TaNbMo4P6 in Cm, (100) biaxial strain, ε = -1.5% by DFT (PBEsol) (remark: doubtful: the average over energy may be far from the value at the Fermi level itself, and can even change the other way) → DOS within ~0.4 eV of E_F 0.425 states/eV per atom
ordered SnSe0.5Te1.5 in P-6m2, with the lattice vectors of Mo2SeTe3 by rev-vdW-DF2 → DOS within ~0.4 eV of E_F 0.636 states/eV per atom
TaSi5C6 in P3m1 by GFN1-xTB (tight binding) → DOS within ~0.4 eV of E_F 0.227 states/eV per atom
CuSO4 in Pmn21 by DFT (PBEsol) → DOS within ~0.4 eV of E_F 0.365 states/eV per atom, spin polarization near E_F -29.56 %, maximum spin magnetic moment on a single atom 0.370 μ_B [measured: CuSO4 (Pnma): ordered moment 0.83 μB (for Cu, 4.2 K)]
HfWTi2O8 in Cmm2 by DFT (PBEsol) → DOS within ~0.4 eV of E_F 0.417 states/eV per atom, spin polarization near E_F 29.98 %, maximum spin magnetic moment on a single atom 0.620 μ_B
CoNi2B3 in C2/m by DFT (r2SCAN) → DOS within ~0.4 eV of E_F 0.341 states/eV per atom
HfCoNiSi2 in Cmme by DFT (PBEsol) → DOS within ~0.4 eV of E_F 0.578 states/eV per atom, relative energy E_rel (reference: Cccm ordering) -0.913 meV per atom
ordered MoSi0.5Ge1.5 in Pm, P = 15 GPa by PW91 → DOS within ~0.4 eV of E_F 0.127 states/eV per atom
TaMo3S5Se3 in Pm, +0.75% uniaxial strain along [001] by DFT (r2SCAN) → DOS within ~0.4 eV of E_F 0.216 states/eV per atom
LaTiAl2O6 in P4/nbm by DFT (PBEsol) → DOS within ~0.4 eV of E_F 0.220 states/eV per atom, maximum spin magnetic moment on a single atom 0.757 μ_B
tetragonal Mn2Sb by rSCAN → DOS within ~0.4 eV of E_F 0.489 states/eV per atom, maximum spin magnetic moment on a single atom 4.128 μ_B [measured: ordered moment 3.87 μB (Cu2Sb type, for Mn, Mn II site)]
Ca2OsO4 in Cmce by rSCAN → DOS within ~0.4 eV of E_F 0.242 states/eV per atom, spin polarization near E_F -54.09 %, maximum spin magnetic moment on a single atom 1.511 μ_B
NbSiC2 in P3m1 by DFT (LDA) → DOS within ~0.4 eV of E_F 0.372 states/eV per atom
HfW5N6 in P-6m2 by DFT (PBE) → DOS within ~0.4 eV of E_F 0.493 states/eV per atom
PdNi9Al2 in P4/mmm, biaxially strained by -3% in the (001) plane, cell otherwise fixed by DFT (LDA) → DOS within ~0.4 eV of E_F 1.130 states/eV per atom, spin polarization near E_F -22.19 %, maximum spin magnetic moment on a single atom 0.347 μ_B
HfZr2NbO8 in Pmm2, +1.6% [001] uniaxial strain by DFT (PBEsol) (remark: doubtful) → DOS within ~0.4 eV of E_F 0.261 states/eV per atom
Ba3SrZr2Nb2O12 in I4mm by DFT (PBEsol) → DOS within ~0.4 eV of E_F 0.197 states/eV per atom
Ge2BiIn3Se8 in C222 by DFT (LDA) → DOS within ~0.4 eV of E_F 0.283 states/eV per atom
WFeCu2Sb2 in P4mm, +1.5% [110] uniaxial strain by DFT (PBEsol) (remark: doubtful: the average over energy may be far from the value at the Fermi level itself, and can even change the other way) → DOS within ~0.4 eV of E_F 0.724 states/eV per atom
Fe6Al2SnSi3 in P3m1 by r2SCAN+rVV10 → DOS within ~0.4 eV of E_F 0.480 states/eV per atom, spin polarization near E_F -20.94 %, maximum spin magnetic moment on a single atom 1.861 μ_B
PbHfCl6 in Pmma by vdW-DF-cx (remark: doubtful) → DOS within ~0.4 eV of E_F 0.299 states/eV per atom
W3NbS8 in P-6m2 by LDA+SOC (remark: doubtful) → DOS within ~0.4 eV of E_F 0.190 states/eV per atom
Si6C4SnGe in P1, (001) biaxial strain, ε = +1% by LAK → DOS within ~0.4 eV of E_F 0.195 states/eV per atom
Ti3C2Si in P63/mmc, +2.4% biaxial strain in the (0001) plane by DFT (PBEsol) → DOS within ~0.4 eV of E_F 0.308 states/eV per atom, strain energy per atom 16.57 meV per atom, average in-plane normal stress (+ tensile, − compressive) 9.210 GPa